Calculated properties

Cs₂PtCl₂Br₂ (Pmm2, no. 25), -1% biaxial strain in the (001) plane
functional: DFT (r2SCAN)
strain-induced change in total energy: 0.593 meV per atom
avg. in-plane stress (+ = tension): -0.242 GPa

Na₂HgSiS₄ (I-42m, no. 121), -4.5% uniaxial strain along [110]
functional: DFT (PBEsol)
strain-induced change in total energy: 9.818 meV per atom
uniaxial normal stress (compression negative): -2.904 GPa

hcp Mg (P6₃/mmc, no. 194), -1.2% uniaxial strain along [11-20]
functional: CHGNet 0.3.0 (machine-learned potential)
strain-induced change in total energy: 0.309 meV per atom
uniaxial normal stress (compression negative): -0.335 GPa

AuSiAs (R3m, no. 160), +3% uniaxial strain along [11-20], other dimensions held
functional: DFT (PBEsol)
strain-induced change in total energy: 6.012 meV per atom
uniaxial normal stress (compression negative): 2.805 GPa

Pt₃Ag₂Cu (P-3m1, no. 164), -1% uniaxial strain along [11-20]
functional: EAM (force field)
strain-induced change in total energy: 0.892 meV per atom
uniaxial normal stress (compression negative): -1.987 GPa

cubic BAs (F-43m, no. 216), +3% uniaxial strain along [001], other dimensions held
functional: GFN1-xTB (tight binding)
strain-induced change in total energy: 10.34 meV per atom
uniaxial normal stress (compression negative): 8.320 GPa

BeGaAlTe₄ (I-4, no. 82), +1.6% biaxial strain in the (001) plane
functional: PBEsol+D3(BJ)-ATM+SOC
strain-induced change in total energy: 2.968 meV per atom
avg. in-plane stress (+ = tension): 1.068 GPa

Ba2ZnSeO6 (Fm-3m), -1.2% biaxial strain in the (001) plane
functional: PET-MAD-S 1.6+D3(BJ) (machine-learned potential)
strain-induced change in total energy: 1.886 meV per atom
avg. in-plane stress (+ = tension): -2.095 GPa

HgTe (F-43m), -4.5% biaxial strain in the (001) plane, other dimensions held
functional: r²SCAN+SOC
strain-induced change in total energy: 43.59 meV per atom
avg. in-plane stress (+ = tension): -4.866 GPa

InN, -4.5% biaxial strain in the (10-10) plane
functional: GFN1-xTB (tight binding)
strain-induced change in total energy: 28.89 meV per atom
avg. in-plane stress (+ = tension): -6.034 GPa

YScO₄ (Cm, no. 8), +1% biaxial strain in the (010) plane
functional: MACE-MPA-0 (machine-learned potential)
strain-induced change in total energy: 1.516 meV per atom
avg. in-plane stress (+ = tension): 2.026 GPa

wurtzite ZnTe, +2% biaxial strain in the (11-20) plane
functional: DFT (r2SCAN)
strain-induced change in total energy: 6.785 meV per atom
avg. in-plane stress (+ = tension): 1.875 GPa